Computed values

The recoil ejection of HfBr from the surface of reconstructed, initially unterminated m-HfO₂(001) with 2 Br substituting for each O (0.9 per nm²) (outward-normal kick to the whole HfBr group incl. shared ligands, 5 Hf-O and 2 Br-Hf bonds to the surface, Hf 1.92 Å below the highest atom, 1.06 nm² cell, 0 K, one trajectory, 20.49 eV recoil, departing fragment = kicked atoms plus ligands that stayed on them, minus any that broke away) was studied in r²SCAN molecular dynamics, where its sphere-projected magnetic moment of the leaving fragment at 115.91 fs equals 0.00 μB, its sphere-projected magnetic moment of the leaving fragment at 140.32 fs equals 0.00 μB, its sphere-projected magnetic moment of the leaving fragment at 167.04 fs equals 0.00 μB, its sphere-projected magnetic moment of the leaving fragment at 197.45 fs equals 0.00 μB, its sphere-projected magnetic moment of the leaving fragment at 236.13 fs equals 0.00 μB and its sphere-projected magnetic moment of the leaving fragment at 278.13 fs equals 0.00 μB.